We ran band alignment in G0W0 (on r2SCAN's bands) on the (010) surface of GaSb3O6 in Cmc21 (remark: the crystal distorts in a learned potential) and found that its ionisation energy by G0W0 at the most stable face is 7.28 eV and its electron affinity by G0W0 is 2.76 eV.